* GaAs, Ga-site Mo, charge -1, atom: As with 1 Mo at 2.44 Å and 3 Ga at 2.45 Å, 2.4 Å from the defect: r2SCAN ΔSCF (remark: such values missed their lab check; one k-point can split like atoms by about 0.3 eV) core-level As 3d binding-energy shift (relative to the perfect crystal) -0.59 eV, initial-state part of the As 3d shift (relative to the perfect crystal) -0.55 eV, final-state (screening) part of the As 3d shift (relative to the perfect crystal) -0.04 eV
* amorphous Ga-Zn oxide (Ga:Zn = 5:1), O atom (neighbours Ga at 1.86 Å (which has 4 O), Ga at 1.89 Å (4 O), Zn at 1.99 Å (4 O); 2.47 Å from the defect) at an O vacancy (charge +2; the missing O was bonded to 2 Ga and 1 Zn; nearest metals Zn at 2.1 Å, Ga at 2.4 Å, Ga at 2.6 Å, Ga at 2.9 Å and Ga at 3.2 Å): HSE06 ΔSCF on r2SCAN geometries (remark: not checked against measurements; a learned potential made the glass; without the cell's charged background, about 0.2 eV higher per unit of positive charge) core-level O 1s binding-energy shift (relative to its element's mean in the defect-free film) 0.48 eV
* TiSi (space group Pnma, #62), vacancy-mediated Ga diffusion, on Si's site, paired with a vacancy of Si, axes b < c < a: optB86b-vdW on r2SCAN geometries (remark: the same calculation in r2SCAN missed its lab check) activation energy of diffusion at a fixed vacancy concentration 2.81 eV
* Al7BN8 (space group Cm), Co on Al's site, an ordered alloy, on the 4b site with 4 N neighbours at a mean 1.90 Å: DD-RSH-CAM (remark: this method missed its lab check) highest stable charge 3 e